Task: estimate the HSE06 result for the magnesium-nitrogen pair (Mg$_{Zr}$–N$_{O}$) in monoclinic ZrO$_2$ (charge 0, spin 1/2, on the O site with 3 Zr at a mean 2.09 Å, about C1 symmetry, nucleus: Mg with 6 O at 2.01 to 2.30 Å and 1 N at 2.39 Å, part of the defect, 2.39 Å from the atom with the most spin).
Answer: ²⁵Mg nuclear quadrupole coupling constant 5.45 MHz, EFG asymmetry parameter η 0.51, N↑ − N↓ in the atom's Voronoi cell 0.011 electrons, s contribution to the site's PAW-sphere spin magnetisation -0.001 electrons and atomic d spin population ρ$_d$ (PAW sphere) 0.002 electrons